Calculated properties

* K2H2S [No. 15]: DFT-LDA (remark: doubtful) hole mass (harmonic mean over directions) 2.661 m_e
* SnBaF6 [No. 225], ε_biax = -1.6% in the (001) plane: GGA-PBEsol energy relative to the unstrained cell 4.867 meV/atom, mean in-plane stress, positive in tension -2.201 GPa
* Ta2CuRuNi2Ga2 [C222]: HSE lowest optical phonon at the zone centre (negative if imaginary) 53.63 cm⁻¹
* Zn3CdRh2 [No. 65]: GGA-PBEsol elastic Debye temperature 334.5 K
* Cu2YGeSi [No. 107]: PET-OMat-S (machine-learned potential) bulk modulus 108 GPa
* Al3Ga2N5 [No. 160]: MACE-MPA-0 (machine-learned potential) shear modulus (Hill average) 107.0 GPa, Young's modulus (Hill average) 267.5 GPa, elastic constant C11 352.1 GPa, elastic constant C12 105.2 GPa, elastic constant C13 74.67 GPa, elastic constant C33 393.4 GPa
* InGaS2 [R3m], -3% biaxial strain in the (0001) plane: SevenNet-l3i5+D3(BJ) (machine-learned potential) energy relative to the unstrained cell 16.43 meV/atom, mean in-plane stress, positive in tension -3.930 GPa
* B2 KH, ε_biax = -2.4% in the (001) plane: DFT-LDA static dielectric constant 8.6
* RbKNaTiOF5 [Imm2]: r2SCANh (remark: doubtful: it includes the strain energy of another functional's geometry) energy of mixing from K2NaTiOF5 and Rb2NaTiOF5 in the I4mm structure 1.923 meV/atom
* AlLiO2 [No. 122]: r²SCAN density 2.720 g/cm³, mean distance to the nearest neighbour 1.822 Å, lattice constant a 4.398 Å, lattice constant c 8.323 Å, mean distance from the Al site to its 4 nearest neighbours 1.767 Å [measured: AlLiO2 (phase not stated): density = 2.55 g/cm³]
* Mg2CaAs2O8 [No. 147]: HSE bulk modulus 80 GPa
* Mo3S5Te [Cm]: DFT-LDA (remark: doubtful: it includes the strain energy of another functional's geometry) formation energy -0.99 eV per atom
* spinel Sc2ZnO4: GGA-PBEsol lowest optical phonon at the zone centre (negative if imaginary) 110.2 cm⁻¹, mean electronic relative permittivity 4.554, mean lattice thermal conductivity at 300 K 14.38 W/(m K), mean lattice thermal conductivity at 300 K with a single isotope of each element 14.52 W/(m K), long-wavelength refractive index (mean over directions) 2.134, birefringence (extraordinary less ordinary index) 0.000
* RbTlInNbTe4 [I222]: HSE theoretical band gap 1.60 eV
* Cu2PdCa [No. 160]: r²SCAN formation energy -0.27 eV per atom
* ilmenite-type ZnGeO3 [No. 148], +2.4% biaxial strain in (0001), no Poisson relaxation: r²SCAN static dielectric constant 17.4
* Hg3STe2 [No. 44], at the lattice parameters of Cd3STe2: GGA-PBEsol lowest optical phonon at the zone centre (negative if imaginary) 17.95 cm⁻¹
* Mg5Se2Te3 [No. 119]: HISS bulk modulus 43 GPa
* CoNiAgIr [Pmm2], +1% uniaxial strain along [010]: r²SCAN longest distance from Ni to its first shell of neighbours 3.031 Å, mean transverse strain -0.339 %
* V5Fe [Cmmm]: SCAN+rVV10 density of states within about 0.2 eV of the Fermi level 0.898 states/eV per atom
* GaZnCu [No. 189]: PET-OMat-S (machine-learned potential) lowest optical phonon at the zone centre (negative if imaginary) 64.77 cm⁻¹
* Pb4ZnS5 [I4], on the lattice of Pb4CdS5: HSE theoretical smallest direct gap 1.871 eV
* AlLuYLaO6 [No. 146]: SevenNet-l3i5 (machine-learned potential) shear modulus (Hill average) 70.00 GPa, Young's modulus (Hill average) 181.8 GPa, highest zone-centre vibration of the computed cell 667.5 cm⁻¹, energy of mixing from Y2LuAlO6 and La2LuAlO6 in the R-3 structure 1.996 meV/atom, Poisson's ratio (Hill average) 0.299, longitudinal speed of sound in a polycrystal 5.948 km/s
* SnMnS4 [No. 10]: rVV10 net magnetic moment 0.47 μB per atom
* ZnCd3Se4 [No. 8]: GGA-PBEsol bulk modulus 54 GPa
* rock-salt CsF, ε_biax = +2.25% in the (001) plane: GGA-PBEsol mean electron effective mass 0.41 electron masses
* AuNaTe [No. 216]: DFT-LDA lowest optical phonon at the zone centre (negative if imaginary) 76.57 cm⁻¹
* Ba2N2I [C2/c]: GGA-PBEsol lowest optical phonon at the zone centre (negative if imaginary) 57.29 cm⁻¹
* PbHgAu2Te4 [No. 121]: r2SCAN+SOC density of states within about 0.2 eV of the Fermi level 0.323 states/eV per atom
* ZrMg6O8 [No. 225]: vdW-DF2 Poisson's ratio (Hill average) 0.220, longitudinal speed of sound in a polycrystal 7.969 km/s, transverse speed of sound in a polycrystal 4.772 km/s, elastic Debye temperature 704.8 K
* NbGe2 [No. 139]: r²SCAN elastic constant C13 75.98 GPa, elastic constant C33 336.3 GPa, elastic constant C44 156.7 GPa, Poisson's ratio (Hill average) 0.177, longitudinal speed of sound in a polycrystal 6.277 km/s, transverse speed of sound in a polycrystal 3.933 km/s
* Ti2S3Te [No. 156]: rVV10 (remark: without LO-TO splitting) highest zone-center phonon frequency 356 cm⁻¹